When Li₂GeSO₂ (Cc) is calculated with r2SCAN, the D_calc is 3.183 g/cc, the average nearest-neighbor distance is 1.891 Å, the unit-cell edge length a is 5.699 Å, the lattice constant b is 10.33 Å, the c-axis length is 5.778 Å and the conventional unit cell angle β is 112.6 deg. When Sr₃CaZr₄O₁₂ (P4̄2m) is calculated with HSE06, the D_calc is 5.216 g/cc, the average nearest-neighbor distance is 2.180 Å, the unit-cell edge length a is 5.738 Å, the c-axis length is 8.312 Å, the average distance from Sr to its 8 nearest neighbors is 2.737 Å and the average distance from Ca to its 8 nearest neighbors is 2.691 Å. We ran r2SCAN on ZnCd₂HgTe₄ (P4̄2m) and found that its D_calc is 6.197 g/cc, its average nearest-neighbor distance is 2.732 Å, its unit-cell edge length a is 6.448 Å, its c-axis length is 6.453 Å, its average distance from Hg to its 4 nearest neighbors is 2.843 Å and its average distance from Cd to its 4 nearest neighbors is 2.832 Å. We ran HSE06 on In₄GaScN₆ (Pmm2) and found that its D_calc is 6.249 g/cc, its average nearest-neighbor distance is 2.069 Å, its unit-cell edge length a is 3.453 Å, its lattice constant b is 10.39 Å, its c-axis length is 4.875 Å and its average distance from Ga to its 4 nearest neighbors is 1.990 Å. We ran r2SCAN on Ir₂CuNi (Pmm2) and found that its D_calc is 16.33 g/cc, its average nearest-neighbor distance is 2.585 Å, its average distance from Ni to its 12 nearest neighbors is 2.629 Å and its average distance from Cu to its 12 nearest neighbors is 2.631 Å. We ran PBEsol on ZnCd₃Hg₂O₆ (Cm) and found that its D_calc is 8.790 g/cc, its average nearest-neighbor distance is 2.099 Å, its unit-cell edge length a is 17.71 Å, its lattice constant b is 3.339 Å, its c-axis length is 5.792 Å and its conventional unit cell angle β is 96.94 deg. When Sb₂ScBiSe₃Te₃ (Pm) is calculated with r2SCAN+D3(BJ), the D_calc is 6.224 g/cc, the average nearest-neighbor distance is 2.836 Å, the unit-cell edge length a is 7.245 Å, the lattice constant b is 4.123 Å, the c-axis length is 20.09 Å and the conventional unit cell angle β is 96.64 deg. We ran PBEsol on Fe5Ni4Ir2Ga (P1) and found that its D_calc is 11.52 g/cc, its average nearest-neighbor distance is 2.482 Å, its unit-cell edge length a is 4.377 Å, its lattice constant b is 5.122 Å, its c-axis length is 6.730 Å and its average distance from Ni to its 12 nearest neighbors is 2.537 Å. When La6As2SbBiP2 (C2/m) is calculated with r2SCAN, the D_calc is 6.089 g/cc, the average nearest-neighbor distance is 3.052 Å, the unit-cell edge length a is 19.35 Å, the lattice constant b is 4.463 Å, the c-axis length is 8.928 Å and the conventional unit cell angle β is 103.3 deg. When Hf₈MoW₃Pb₄ (I4/mmm) is calculated with r2SCAN, the D_calc is 14.79 g/cc, the average nearest-neighbor distance is 2.942 Å, the unit-cell edge length a is 7.034 Å, the c-axis length is 13.18 Å, the average distance from Mo to its 8 nearest neighbors is 2.903 Å and the average distance from W to its 8 nearest neighbors is 2.900 Å. When Cd3ZnHgSeTe4 (Pm) is calculated with PBEsol, the D_calc is 6.258 g/cc, the average nearest-neighbor distance is 2.695 Å, the unit-cell edge length a is 7.746 Å, the lattice constant b is 4.479 Å, the c-axis length is 18.43 Å and the conventional unit cell angle β is 98.12 deg. We ran PBEsol on Li6LaCeBi4 (C2/m) and found that its D_calc is 6.856 g/cc, its average nearest-neighbor distance is 2.890 Å, its unit-cell edge length a is 16.90 Å, its lattice constant b is 4.669 Å, its c-axis length is 8.087 Å and its conventional unit cell angle β is 118.6 deg.